Calculated properties

1. amorphous form of InGaZnO4, O atom (bonded to 2 In and 2 Zn; 3.80 Å from the defect) at an O vacancy holding one H (charge -1; as H on metal; the missing O was bonded to 3 In and 1 Zn; nearest metals Zn at 1.6 Å, In at 2.0 Å, In at 2.3 Å, In at 2.5 Å and Ga at 3.6 Å): r²SCAN (remark: not checked against measurements; a learned potential made the glass; metals trap two of the electrons, and in HSE06 such forms are almost never as stable as charge +1; without the cell's charged background, about 0.2 eV higher per unit of positive charge; with the core hole its sign may differ) O 1s XPS binding energy shift (initial-state approximation) referenced to the mean of all O sites in the defect-free film 0.56 eV, initial-state O 1s core-level binding energy shift relative to the same atom in the defect-free structure -0.03 eV